Crystal	Symmetry	Case	Functional	Remark	Result
HfZrSb2	P21	-	DFT-r2SCAN	-	density 9.49 g cm⁻³; energy above the convex hull of competing phases 11 meV atom⁻¹; atomisation energy per atom 4.99 eV/atom; total density of states (TDOS) at EF 0.41 per eV per atom
Co2VSi	Fm-3m	-	DFT-r2SCAN	-	magnetic moment 0.75 μB per atom
Nd2Cu2Cd	P4/mbm	-	DFT-r2SCAN	-	density 7.68 g cm⁻³; energy above the convex hull of competing phases 13 meV atom⁻¹; total density of states (TDOS) at EF 0.89 per eV per atom
MoSeBr	F-43m	-	r2SCAN+rVV10	-	density 6.44 g cm⁻³; energy above the convex hull of competing phases 11 meV atom⁻¹; atomisation energy per atom 4.15 eV/atom
Hf₂NbN₃	P6̄m2	-	DFT-r2SCAN	-	density 11.94 g cm⁻³; atomisation energy per atom 7.10 eV/atom; total density of states (TDOS) at EF 0.359 per eV per atom
BOF (boron oxyfluoride)	Pca2₁	-	mTASK	-	theoretical mTASK lowest direct band gap minus fundamental band gap 0.00 eV
alpha-lithium aluminum oxide	R3̄m	-	DFT-HSE06	-	theoretical minimum vertical gap between the valence and conduction bands 8.53 eV
GeO2, doped with 10^18.5 cm⁻³ Al, grown at 900 °C with anion share 1 and 10^0 bar of hydrogen	-	-	VASP (PBEsol with hybrid band edges)	hydrogen from H2 or its compound with the anion, whichever gives it the lower chemical potential	acceptor ionization energy 0.313 eV
ZrN/1.8 nm HfO₂/0.7 nm SiO₂ (O-plane vacancies: 3, contact-plane vacancies: 4)	-	-	VASP (PBE)	-	Vth -0.219 V; log₁₀(J_gate) -1.70 A/cm²; channel charge Qch/q 14.9 10¹²/cm²; effective work function 3.99 eV
Si: silicon with 1 As and 2 Ga added, and 1 Si removed, structure 5214b2	-	-	our DFT code (PBEsol)	-	total energy change from the initial state -0.02 eV
BaCu2	P6/mmm	-	DFT-r2SCAN	-	density 5.96 g cm⁻³; energy above the convex hull of competing phases 39 meV atom⁻¹; atomisation energy per atom 3.26 eV/atom; total density of states (TDOS) at EF 0.44 per eV per atom
BaSi₂ (barium disilicide)	P4₃32	(110) face	DFT-PBE	-	surface energy 0.67 J/m^2